DFT results

When Sr on Hf's site next to a vacancy of O in HfO2 (Pca21) (charge +1, spin 1/2, on the O site with 3 Hf at a mean 2.10 Å, about C1 symmetry, nucleus: Hf with 7 O at 2.05 to 2.26 Å, 2.08 Å from the atom with the most spin) is calculated with DD-PBE0 on HSE06 geometries (remark: this charge is never the stable one; the electron may be partly the host's own; the isotropic part lacks core polarization), the isotropic ¹⁷⁷Hf hyperfine coupling a is -21.2 MHz and the axial ¹⁷⁷Hf hyperfine coupling b (A∥ = a + 2b) is -0.63 MHz.
When zinc blende Al0.75Sc0.25N with P on 4.17% of the anion sites (stress-free, one quasi-random Al36Sc12P2N46 cell) is calculated with r²SCAN+rVV10 (remark: not checked against measurements), the energy relative to the wurtzite phase is 102.6 meV per formula unit.
We ran ωB97X-D3(BJ) on the reactant complex of the gas-phase reaction MoCp2 + Si(OOH)(OSiH3)3 → MoH(OOSi(OSiH3)3)Cp2 (triplet; second reactant: a molecular model of a hydroperoxide; surface modeled: silica) and found that its H-O distance (bond that the reaction breaks) is 0.99 Å, its H-O Mayer bond order (bond that the reaction breaks) is 0.89, its Mo-H distance (bond that the reaction forms) is 2.57 Å, its Mo-H Mayer bond order (bond that the reaction forms) is 0.07, its Mo-O distance (bond that the reaction forms) is 3.53 Å and its Mo-O Mayer bond order (bond that the reaction forms) is 0.00.
We ran PBEsol on HSE06 geometries on mercury incorporated on the tin sublattice in rutile SnO₂ (P4₂/mnm, No. 136) (charge 0, spin 1, about D2h symmetry, nucleus: Sn with 6 O at 2.05 to 2.07 Å, 3.75 Å from the atom with the most spin, mean of 4 alike) (remark: the isotropic part lacks core polarization) and found that its isotropic ¹¹⁹Sn hyperfine coupling a is 27.0 MHz and its axial ¹¹⁹Sn hyperfine coupling b (A∥ = a + 2b) is -1.81 MHz.
When MgZnO2 (Pmc21) with Ta on 6.25% of the Mg sites (1.3×10²¹ cm⁻³) (ordered alloy, periodic array of neutral dopants, at the undoped r2SCAN lattice, site symmetry 1, no spin-orbit coupling) is calculated with HSE06 on r²SCAN geometries (remark: not checked against measurements; another form is close in energy, and other methods may prefer it), the shift on doping of the lowest level into which the conduction band edge splits is -1.428 eV, the spectral weight of the lowest level into which the conduction band edge splits is 35 %, the shift on doping of the second-lowest level into which the conduction band edge splits is 0.309 eV and the spectral weight of the second-lowest level into which the conduction band edge splits is 59 %.
We ran r²SCAN on r²SCAN+rVV10 geometries on a C atom (in C3NiO3; bonded to O and Ni, and to Rh of the surface; one of 2 alike) of the adsorbed product of the step Ni(CO)4 → Ni(CO)3* + CO* on uncovered (111) face of rhodium (coverage 1.01 × 10¹⁴ cm⁻²) (remark: the product may have lower forms) and found that its Bader charge of C (ground state) is 0.88 e, its Bader charge of C (with the core hole, counting its charge) is 0.17 e and its adsorbate's gain of Bader electrons with the core hole (which overstates the charge transfer) is 1.04.
When an ordered monolayer of the alcohol C4H10O (R-OH → RO* + ½ H2, R = butyl) on bare Au(111) (5.49 molecules per nm², 2 per cell) is calculated with rev-vdW-DF2 (remark: this kind of calculation missed its lab check; without the herringbone reconstruction), the monolayer thickness (from the uncoated surface's top atom to the molecules', not counting H) is 6.1 Å.
When an O atom (neighbours In at 2.08 Å (which has 4 O), In at 2.10 Å (4 O), In at 2.17 Å (5 O); 2.58 Å from the defect) at an O vacancy holding one H (charge +1; as H on metal; the missing O was bonded to 2 In and 1 Ga; nearest metals Ga at 1.7 Å, In at 2.2 Å, In at 2.3 Å, Ga at 3.0 Å and Zn at 3.1 Å) in low-density amorphous InGaZnO₄ (4.75 g/cm³) is calculated with HSE06 on r²SCAN geometries (remark: such values missed their lab check; a learned potential made the glass), the quadrupole coupling C_Q of ¹⁷O is 5.96 MHz and the field-gradient asymmetry η is 0.07.
We ran HSE06 on r²SCAN+rVV10 geometries on polar orthorhombic (Pca21) ZrO2 with Al on 12.5% of the cation sites and compensating vacancies on 3.12% of the O sites ((111) film at 0% biaxial strain, one quasi-random Zr28Al4O62 cell, uniform polarization reversal through the tetragonal structure) (remark: not checked against measurements; the polar phase is strongly distorted; the tetragonal structure is distorted; the reversed state isn't stable) and found that its barrier to reach the tetragonal phase is 10.6 meV per formula unit.
When a nitrogen interstitial defect in cubic BAs (F4̄3m, No. 216) (in the most stable geometry along its diffusion pathway) is calculated with HSE (remark: not checked against measurements), the relaxation volume (charge +1, Fermi level at the valence band top) is 12.7 Å³ and the relaxation volume (charge +1, Fermi level at the conduction band bottom) is 11.7 Å³.
When an ordered monolayer of the alcohol C18H38O (R-OH → RO* + ½ H2, R = octadecyl) on bare Ir(111) (3.93 molecules per nm², 1 per cell) is calculated with rev-vdW-DF2 (remark: this kind of calculation missed its lab check; such tilts were far too large), the tilt of the tails from the surface normal is 47 degrees.
When a hydrogen interstitial defect in 2H-WS₂ (P6₃/mmc, No. 194) (net spin moment: 1 μB for charge 0, 0 μB for charge -1) is calculated with HSE (remark: such values missed their lab check), the emission width at 0 K (electron capture at charge 0) is 0.13 eV and the emission width at 0 K (hole capture at charge -1) is 0.11 eV.
We ran r²SCAN on CoSi (P213) (B20 structure, in shear on (001) along [100], other stresses relaxed) and found that its strain energy (at 18.6% shear strain) is 134.6 meV/atom, its strain energy (at 19.2% shear strain) is 141.6 meV/atom, its strain energy (at 20.1% shear strain) is 151.6 meV/atom and its strain energy (at 21% shear strain) is 160.6 meV/atom.
When the etch reaction FeCl2(s) + 2 HI(g) → FeI2(g) + 2 HCl(g) of bulk FeCl2 (C2/m) is calculated with RPBE//r²SCAN+rVV10 (remark: only r2SCAN+rVV10 has a lab check's verdict), the overall reaction energy per atom removed is 0.46 eV.
When Al on Si's site next to N on O's site in HfSiO4 (I41/amd) (in its lowest form at each charge) is calculated with DD-r²SCAN (remark: the supercell may bias an open shell's anisotropy; not checked against measurements), the slope of the formation energy with tensile biaxial strain in the (001) plane (charge +3, Fermi level at the valence band top) is -202 meV/%, the slope of the formation energy with tensile strain under uniaxial stress along [100] (charge +3, Fermi level at the valence band top, minimum over orientations) is -123 meV/% and the slope of the formation energy with tensile strain under uniaxial stress along [100] (charge +3, Fermi level at the valence band top, maximum over orientations) is -68 meV/%.
We ran ωB97M-V//ωB97X-D3(BJ) on the reactant complex of the gas-phase protolysis Ir(MeCp)(chd) + HBr → Ir(chd)Br + MeCpH (singlet; MeCpH: 1-methylcyclopentadiene, chd: 1,3-cyclohexadiene) (remark: not checked against measurements) and found that its enthalpy at 298 K relative to the separated reactants is -25.8 kJ/mol.